Formula, Space group, Case, Method, Remark, Result
gas-phase reaction HfCl4 + HOSiH2OSiH2OH → Hf(OSiH2OSiH2OH)Cl3 + HCl, -, path: direct proton transfer from the second OH; second reactant: a molecular model of a pair of neighbouring silanols; surface modeled: silica, ωB97M-V//ωB97X-D3(BJ), -, Eckart tunneling factor at the highest transition state (100 °C) 1; Eckart tunneling factor at the highest transition state (200 °C) 1; Eckart tunneling factor at the highest transition state (300 °C) 1; Eckart tunneling factor at the highest transition state (400 °C) 1
bare Pt(111) slab, -, "one impact of a neutral 6.8 eV Xe atom, 45° off-normal incidence, aimed along a line 0.89 Å from one top-layer Pt atom and 1.11 Å from another, substrate temperature 0 K", r²SCAN molecular dynamics, "one trajectory, not a mean", "kinetic energy of the atoms that stay (at the run's end, after 376 fs) 1.53 eV; gain in potential energy (at the run's end, after 376 fs) 1.23 eV; energy carried off by the damping that stands for the surrounding solid (at the run's end, after 376 fs) 0.66 eV"
vitreous Ta2O5, -, "reaction Ta-O + H2 → Ta-H + H-O of one molecule with one Ta-O bond, at a typical Ta–O–Ta linkage of 145°, breaking bond 1.95 Å, target Ta bonded to 6 O, leaving O to 2 Ta", r²SCAN+rVV10, a learned potential made the glass, zero-point correction to the energy of the molecule beside the bond before it reacts (relative to the free gas and the empty glass) 0.18 eV
Ag, Fm-3m, "exchange of a solute Nb atom with a neighboring Ag vacancy, d = 2.9 Å, Δ(x, y, z) = (0, 0.5, 0.5) in fractional coordinates", r²SCAN, not checked against measurements; not relaxed in its magnetic state, energy barrier 0.68 eV
surface reaction SiH3N(CH3)2(a) → SiH2N(CH3)2(a) + H(a) on the Si termination of CoSi2(111) in the presence of 16.1 preadsorbed Si atoms per nm², -, periodic surface cell of 1.12 square nanometres, rev-vdW-DF2, this method missed its lab check on clean surfaces' barriers; the clean surface was searched harder than the layer; the clean surface's value is doubtful; it binds differently on the clean surface, "energy of the transition state less that on the clean surface, both relative to the gas 0.26 eV"
bulk InF3, R-3c, etch reaction InF3(s) + 3 H2(g) → InH3(g) + 3 HF(g), r²SCAN+rVV10, -, overall reaction energy per atom removed 4.99 eV
amorphous indium gallium zinc oxide with an atomic ratio of In:Ga:Zn = 1:1:4, -, "O atom (bonded to 1 In, 1 Ga and 1 Zn at 1.83 to 2.11 Å), quenched, defect-free, sample ID 3", HSE06 on r²SCAN geometries, such values missed their lab check; a learned potential made the glass, quadrupole coupling C_Q of ¹⁷O 4.90 MHz
Br overlayer of adatoms on Al-terminated Al3Ti(110), -, periodic surface cell of 1.4 square nanometres, rev-vdW-DF2, not checked against measurements, "mean formation energy per adsorbate (0.7 per nm², against Br2(g)) -1.98 eV; mean formation energy per adsorbate (2.9 per nm², against Br2(g)) -1.99 eV; mean formation energy per adsorbate (4.3 per nm², against Br2(g)) -1.99 eV"
diamond cubic Si, Fd-3m, Y on Si's site, r²SCAN, "may be far off, from a poor partition", Bader charge of the Y atom (defect charge +1) 1.59 e; Bader charge of the Y atom (defect charge 0) 1.62 e; Bader charge of the Y atom (defect charge -1) 1.64 e
palladium zinc phosphide (Pd5ZnP), P4/mmm, -, r²SCAN + SOC, not checked against measurements, "product ρλ of resistivity and mean free path (constant mean free path, along a) 17.6 ×10⁻¹⁶ Ω m²; product ρλ of resistivity and mean free path (constant mean free path, along c) 12.2 ×10⁻¹⁶ Ω m²; product ρλ of resistivity and mean free path (constant mean free path, averaged over directions) 15.3 ×10⁻¹⁶ Ω m²"
wurtzite-type AlN with magnesium substituted on 16.7% and silicon on 16.7% of the cation sites, -, "(0001) film, -1% biaxial strain, one Al32Mg8Si8N48 SQS, single-domain", DFT-LDA, the same calculation in r2SCAN+rVV10 missed its lab check, "piezoelectric constant d33,f of a clamped film (along its normal) 3.83 pm/V"
Pd7Se2, P21/c, "r2SCAN structure, axes b < a < c", r²SCAN + SOC, -, "product ρλ of resistivity and mean free path (constant mean free path, from the conductivity's mean over directions) 26.4 ×10⁻¹⁶ Ω m²"
vitreous InGaZnO4, -, "reaction Zn-O + H2O → Zn-OH + H-O of one molecule with one Zn-O bond, one site chosen for a low-lying TS, bond length 1.97 Å, attacked Zn neighbors: 4 O, leaving O neighbors: 2 Zn + 2 In, angles to the bond: 84°, 113°, 166°", transition-state theory on r²SCAN+rVV10, not checked against measurements; a learned potential made the glass; other bonds change too; may be several orders of magnitude too high; the search is unsure in glasses with a metal; the attacked bond doesn't fully break; no tunnelling or back reaction, "log10 of the rate per bond in s⁻¹ (in equilibrium with the gas at 1 bar, 25 °C) 6.8"
gas-phase reaction CH3CH2SH + Si(OCH3)(OSiH3)3 → CH3OH + Si(OSiH3)3(SCH2CH3), -, second reactant: a molecular model of a methoxy group; surface modeled: silica, ωB97M-V//ωB97X-D3(BJ), not checked against measurements, "activation enthalpy at 298 K (from separated reactants, singlet path) 120.1 kJ/mol"
a free-standing (-111) film of 4 cation layers cut from monoclinic (P21/c) HfO2, -, bare, one-shot HSE06 on r²SCAN+rVV10 orbitals and geometries, not checked against measurements; the k-mesh can miss a band edge, ionisation energy (mean of both faces) 7.59 eV; electron affinity (mean of both faces) 2.09 eV; theoretical band gap (counting any surface states) 5.50 eV
wurtzite AlN, P63mc, "interstitial H, net spin 0 μB at charge +1 and 1 μB at charge 0, in a metastable form at charge 0", HISS, one charge is never the lowest (negative U); from an extrapolated curve; such values missed their lab check, "relaxation energy (charge 0, from the geometry of charge +1) 1.44 eV; Huang Rhys factor (charge 0, from the geometry of charge +1) 31"
indium phosphide (InP), F-43m, "under (111)[11-2] shear, all other stress components relaxed", r²SCAN, -, strain energy (at 42% shear strain) 231.3 meV/atom; strain energy (at 45.5% shear strain) 257.9 meV/atom
reaction (CH3)3CN* + O* → CH3C(CH2)(CH3)N* + OH* on the W(110) surface, -, -, harmonic transition-state theory on r²SCAN+rVV10//rev-vdW-DF2, the same calculation in rev-vdW-DF2 missed its lab check on barriers, "log10 of the forward rate constant in s⁻¹ (200 °C, per site at unit coverages) -4.2; log10 of the forward rate constant in s⁻¹ (300 °C, per site at unit coverages) -1.4; log10 of the forward rate constant in s⁻¹ (400 °C, per site at unit coverages) 0.6; log10 of the backward rate constant in s⁻¹ (300 °C, per site at unit coverages) 7.0"
α-quartz SiO2, P3221, "B on Si's site, charge +1, spin 1, about C2 symmetry, nucleus: Si with 4 O at 1.60 to 1.63 Å, 3.87 Å from the atom with the most spin, mean of 2 alike", DD-PBE0 on HSE06 geometries, "a lower, rearranged state exists; HSE06, which gave the structure, may spread the hole too far", net spin on the atom (in its Voronoi cell) 0.000 electrons
amorphous SiC:H with a hydrogen content of 42 at.% (simulation cell Si40C44H60), -, "reaction Si-CH3 + HF → Si-F + CH4 of one molecule with one Si-CH3 bond, single typical site, bond length 1.88 Å, first shell of target Si: 4 C, of leaving C: 3 H and 1 Si, angles to the bond at C: 106°, 108°, 120°", PBE0-D3(BJ) on r²SCAN+rVV10 geometries, the same calculation in r2SCAN+rVV10 missed its lab check on reaction energies; the glass is a bond-switching model, "reaction energy (from the free gas and the empty glass, with the by-product removed to the gas, negative if favourable) -1.51 eV"
4H-SiC, -, "complex of a phosphorus substitutional on silicon and an oxygen substitutional on carbon (P(Si)–O(C)), most stable geometry for each charge state", r²SCAN, the pair may not be bound; not checked against measurements, "lowest principal value of the elastic dipole (positive if it expands the crystal) (charge +3, Fermi level at the valence band top) -14.3 eV; middle principal value of the elastic dipole (positive if it expands the crystal) (charge +3, Fermi level at the valence band top) 0.0 eV; highest principal value of the elastic dipole (positive if it expands the crystal) (charge +3, Fermi level at the valence band top) 11.0 eV"
gas-phase DEA reaction TaCl(NH2) + e⁻ → Ta(NH2)⁻ + Cl, -, -, r²SCAN-D4//ωB97X-D3(BJ), not checked against measurements; a ground state's spin is unsure, thermochemical threshold energy at 0 K 4.89 eV
amorphous In-Ga oxide (In:Ga = 1:1), -, "O atom (bonded to 3 In and 1 Ga; 3.12 Å from the defect) at interstitial H (charge -1; as a hydroxyl; nearest metals Ga at 2.6 Å, In at 2.6 Å, In at 2.6 Å, In at 2.7 Å and In at 3.2 Å)", HSE06 on r²SCAN geometries, "such values missed their lab check; a learned potential made the glass; it may ionize in a larger cell; metals trap two of the electrons, and in HSE06 such forms are almost never as stable as charge +1", quadrupole coupling C_Q of ¹⁷O -2.16 MHz
"lanthanum-doped tetragonal ZrO2 (P42/nmc), 6.25% of cation sites, with O vacancies on 1.56% (compensating) plus 3.12% (uncompensated) of O sites", -, "relaxed lattice parameters and positions (zero stress), one Zr30La2O61 SQS, no configurational averaging", DFT-LDA, not checked against measurements, shortest edge of the pseudocubic cell 5.060 Å; middle edge of the pseudocubic cell 5.067 Å; longest edge of the pseudocubic cell 5.128 Å
"Pca2_1 Hf0.5Zr0.5O2:(La,Sc) with 6.25% La and 6.25% Sc on the cation sublattice and 3.12% charge-compensating V_O on the O sublattice", -, "σ = 0, Hf14Zr14La2Sc2O62 SQS (one configuration), homogeneous P reversal through Pbcm, O anions traversing the metal planes", r²SCAN, not checked against measurements; the polar phase is strongly distorted, "switching barrier 157.5 meV per formula unit; energy of the reversed state relative to the start, with the dopants left in place 56.0 meV per formula unit; spontaneous polarization (half the charge switched along c) 72.2 μC/cm²"
Ni(CH3N(CH3)CH2CHN(CH3)CH3)Cl2 adsorbed on NiSi2(111) terminated by a layer of Si atoms, -, -, rev-vdW-DF2, "this method missed its lab check; some starts fell apart, so it may be short-lived", "formation energy (against Ni(s), CH4(g), NH3(g), HCl(g) and H2(g)) 4.50 eV"
cyclo[C(CHCH3)CHCH(O)CHCHCH] adsorbed on Mo(111), -, -, RPBE//rev-vdW-DF2, the same calculation in rev-vdW-DF2 missed its lab check, "formation energy (against CH4(g), H2O(g) and H2(g)) 8.73 eV"
amorphous indium gallium zinc oxide with an atomic ratio of In:Ga:Zn = 1:1:2, -, "O atom (bonded to 1 In, 1 Ga and 1 Zn; 3.81 Å from the defect) at interstitial H (charge -1; as a hydroxyl; nearest metals Zn at 2.5 Å, In at 2.6 Å, Zn at 2.6 Å, Zn at 2.9 Å and Zn at 3.0 Å)", r²SCAN, "not checked against measurements; a learned potential made the glass; it may ionize in a larger cell; metals trap two of the electrons, and in HSE06 such forms are almost never as stable as charge +1; includes a lasting rearrangement of the glass; without the cell's charged background, about 0.2 eV higher per unit of positive charge; with the core hole its sign may differ", initial-state O 1s binding-energy shift (relative to its element's mean in the defect-free film) -0.18 eV; initial-state O 1s binding-energy shift (relative to the same atom without the defect) 0.02 eV
gaseous MnF⁺, -, "sextet, cation of: manganese monofluoride", ωB97X-D3(BJ), -, zero-point energy 0.046 eV; harmonic wavenumber 749 cm-1
an O vacancy with added H near the interface of amorphous SiO2 on amorphous InGaZnO4 (model 2), -, 6.6 Å into the amorphous InGaZnO4 from interface 1, HSE, one site in one model; the passivant doesn't stay bonded at the defect; its depth differs with its charge, "net spin moment (charge state +3) 0.00 μB; length of the H atom's shortest bond, to O (charge state +3) 0.986 Å; intrinsic atomic orbital (IAO) charge of the H atom (charge state +3) 0.38 e"
the aqueous reaction Si(NH2)3(NHSiH3) + H2O → SiH3(NH2) + Si(OH)(NH2)3, -, "undissociated molecules at 1 mol/L in pure water, no explicit solvent", DLPNO-CCSD(T)/CBS//B3LYP-D4 plus ωB97M-V/SMD solvation, checked against only a few measurements, Gibbs energy of reaction at 25 °C -38.2 kJ/mol
non-crystalline In-Ga oxide of metal composition In:Ga = 2:1, -, "O atom (bonded to 3 In and 1 Ga; 3.83 Å from the defect) at interstitial H (charge -1; as H on metal; nearest metals Ga at 1.8 Å, In at 1.8 Å, In at 2.9 Å, Ga at 3.0 Å and Ga at 3.3 Å)", r²SCAN, "not checked against measurements; a learned potential made the glass; usually not the lowest form at this charge; without the cell's charged background, about 0.2 eV higher per unit of positive charge; with the core hole its sign may differ", initial-state O 1s binding-energy shift (relative to its element's mean in the defect-free film) 0.20 eV; initial-state O 1s binding-energy shift (relative to the same atom without the defect) -0.05 eV